Computed values

crystal; symmetry; theory; result
Mg2ZnIn3; No. 8; r2SCAN meta-GGA; "elastic stiffness C11 56.6 GPa; elastic stiffness C12 30.8 GPa; elastic stiffness C13 40.4 GPa; elastic stiffness C22 86.9 GPa; elastic stiffness C23 31.5 GPa; elastic stiffness C33 60.3 GPa"
BaSr3Bi2O; No. 107; r²SCAN+rVV10; "elastic stiffness C11 81.4 GPa; elastic stiffness C12 24.5 GPa; elastic stiffness C13 20.9 GPa; elastic stiffness C33 56.0 GPa; elastic stiffness C44 21.1 GPa; elastic stiffness C66 38.2 GPa"
NaNd2OsO6; No. 14; r2SCAN meta-GGA; elastic stiffness C46 -0.5 GPa
La8SiSe4S3; No. 166; r²SCAN+rVV10; "elastic stiffness C11 127 GPa; elastic stiffness C12 40.3 GPa; elastic stiffness C13 59.3 GPa; elastic stiffness C33 110 GPa; elastic stiffness C44 62.2 GPa; elastic stiffness C14 -26.7 GPa"
Sr3CaAl8; No. 160; r2SCAN meta-GGA; "elastic stiffness C11 109 GPa; elastic stiffness C12 25.7 GPa; elastic stiffness C13 25.8 GPa; elastic stiffness C33 110 GPa; elastic stiffness C44 40.9 GPa; elastic stiffness C14 -0.4 GPa"
C13H13F3O2; No. 2; r²SCAN+rVV10; "elastic stiffness C44 6.7 GPa; elastic stiffness C55 4.3 GPa; elastic stiffness C66 5.3 GPa; elastic stiffness C14 1.6 GPa; elastic stiffness C15 1.3 GPa; elastic stiffness C16 1.0 GPa"
Nb2Pd2Pt; No. 71; r2SCAN meta-GGA; "elastic stiffness C44 125 GPa; elastic stiffness C55 47.7 GPa; elastic stiffness C66 103 GPa"
NaNi(SO4)F; No. 15; r²SCAN+U; "elastic stiffness C11 116 GPa; elastic stiffness C12 42.3 GPa; elastic stiffness C13 40.2 GPa; elastic stiffness C22 189 GPa; elastic stiffness C23 54.1 GPa; elastic stiffness C33 118 GPa"
C8H24Br3N4O4Pd; No. 5; r²SCAN+rVV10; "elastic stiffness C44 10.5 GPa; elastic stiffness C55 5.6 GPa; elastic stiffness C66 7.7 GPa; elastic stiffness C15 1.6 GPa; elastic stiffness C25 -0.7 GPa; elastic stiffness C35 -1.5 GPa"
TaNb6Rh; No. 38; r2SCAN meta-GGA; "elastic stiffness C11 311 GPa; elastic stiffness C12 140 GPa; elastic stiffness C13 143 GPa; elastic stiffness C22 284 GPa; elastic stiffness C23 158 GPa; elastic stiffness C33 288 GPa"
TiMn2B4; No. 71; r2SCAN meta-GGA; "elastic stiffness C11 586 GPa; elastic stiffness C12 121 GPa; elastic stiffness C13 83.3 GPa; elastic stiffness C22 420 GPa; elastic stiffness C23 99.5 GPa; elastic stiffness C33 559 GPa"
C16H20O; P21; r²SCAN+rVV10; "elastic stiffness C44 5.7 GPa; elastic stiffness C55 5.9 GPa; elastic stiffness C66 3.2 GPa; elastic stiffness C15 0.3 GPa; elastic stiffness C25 2.1 GPa; elastic stiffness C35 -0.7 GPa"